* gas-phase ion-pair formation e⁻ + Ru(allyl)I(CO)2 → Ru(allyl)(CO)2⁺ + I⁻ + e⁻: B2GP-PLYP-D3(BJ)//ωB97X-D3(BJ) (remark: not checked against measurements) 0 K thermochemical threshold energy 6.63 eV
* the gas-phase dissociative ionization e⁻ + SiCl3I → SiCl2I⁺ + Cl + 2 e⁻: CCSD(T)//ωB97X-D3(BJ) (remark: not checked against measurements) 0 K thermochemical threshold energy 12.10 eV